We ran r2SCAN on Co<sub>4</sub>Fe<sub>2</sub>TiZr (P4/mmm, no. 123) and found that its largest atomic moment is 3.23 μB, its magnetisation is 1.26 T, its size of the spin polarisation at Fermi level is 41 % and its lead of parallel spins over the best other order is 225.4 meV per magnetic atom.
When LaFeO4 (I41/amd) is calculated with r2SCAN, the largest atomic moment is 2.07 μB, the magnetisation is 0.00 T and the lead of parallel spins over the best other order is -1 meV per magnetic atom.